Calculated properties

Σ3 (112)[1-10] symmetric tilt grain-boundary diffusion of the substitutional In–vacancy pair, vacancy on Ni sites, in CsCl-type NiAl by PBEsol (remark: not checked against measurements; a path might leave an antisite behind; a lower path may exist) => migration energy along [1-10] 2.54 eV, migration energy along [11-1] 3.25 eV, migration barrier along the easiest direction, referenced to bulk -0.07 eV, migration barrier in the easiest direction minus the bulk's, plus the segregation energy -1.21 eV